Simulation summary

r²SCAN run on Ba2AuAl7 (space group P4mm) finished: (ρλ)_max (worst transport axis) = 34.0 ×10⁻¹⁶ Ω m²
r²SCAN run on La4Ir3Ga (space group Pmm2) finished: (ρλ)_max (worst transport axis) = 40.0 ×10⁻¹⁶ Ω m²
r²SCAN run on YPt (space group Cmcm) finished: (ρλ)_max (worst transport axis) = 20.5 ×10⁻¹⁶ Ω m²
r²SCAN run on Zr2Ir2Ge (space group C2/c) finished: (ρλ)_max (worst transport axis) = 41.7 ×10⁻¹⁶ Ω m²
r²SCAN run on Fe2AsSe3 (space group Pm) finished: (ρλ)_max (worst transport axis) = 429 ×10⁻¹⁶ Ω m²
r²SCAN run on BaZnGa (space group C2/m) finished: (ρλ)_max (worst transport axis) = 30.4 ×10⁻¹⁶ Ω m²
r²SCAN+rVV10 run on La2AsTe (space group R-3m) finished: (ρλ)_max (worst transport axis) = 27.7 ×10⁻¹⁶ Ω m²
r²SCAN run on HfNbGe2Sb2 (space group P4mm) finished: (ρλ)_max (worst transport axis) = 78.7 ×10⁻¹⁶ Ω m²
r²SCAN run on Rh6IrAl (space group P4/mmm) finished: (ρλ)_max (worst transport axis) = 14.3 ×10⁻¹⁶ Ω m²
r²SCAN run on HoNiGe (space group Pnma) finished: (ρλ)_max (worst transport axis) = 22.2 ×10⁻¹⁶ Ω m²
r²SCAN+rVV10 run on VTeSe (space group C2/m) finished: (ρλ)_max (worst transport axis) = 187 ×10⁻¹⁶ Ω m²
r²SCAN run on CaPd3 (space group I4/mmm) finished: (ρλ)_max (worst transport axis) = 36.4 ×10⁻¹⁶ Ω m²